Crystal & Case & Method & Remark & Surface segregation energy of a substitutional solute from bulk RuAl onto the RuAl fracture surface (< 0 when bound) [eV] \\
\hline
Si in place of Ru at the RuAl(110) / TiN(111) (Ti-terminated) coincidence interface & areal solute density 1/1.64 nm⁻², commensurate 13:21 surface cells, θ = 11.3°, ε(TiN) = 1.7%, -1.2% & r2SCAN & not checked against measurements; an idealized interface, with no sites tried inside the TiN; the conductor would break within itself first & -1.54 \\
Si substituting for Al at the coincidence interface of RuAl(110) with Ta-terminated WC-type TaN(0001) & one solute atom per 1.51 nm², matched at 6:10 surface cells, rotated by 24.7°, TaN strained by 1.6% and -0.5% & r2SCAN & not checked against measurements; an idealized interface, with no sites tried inside the TaN; the host has moments that may be an artifact; may not be fully relaxed; the conductor would break within itself first & -0.12 \\